{"formula": "W2MoS4Te2", "sg": "Cm", "case": "+2% uniaxial strain along [010], other dimensions held", "xc": "rev-vdW-DF2", "calculated lowest direct band-gap energy E_dir [eV]": 1.226}
{"formula": "Ca2Al2Te5", "sg": "P-3m1", "xc": "HLE16", "hole eff. mass (directional harmonic avg.) [mₑ]": 0.694}
{"formula": "Os2Ir", "sg": "C2/m", "xc": "optB88-vdW", "remark": "doubtful: it includes the strain energy of another functional's geometry", "formation enthalpy [eV/atom]": 0.08}
{"formula": "TaS2", "case": "sheet, εyy = +2.4%, other strain components zero, y in-plane and ⊥ shortest lattice vector", "xc": "MACE-MPA-0 (machine-learned potential)", "elastic strain energy [meV per atom]": 5.342, "uniaxial membrane stress (negative in compression) [N/m]": 2.215}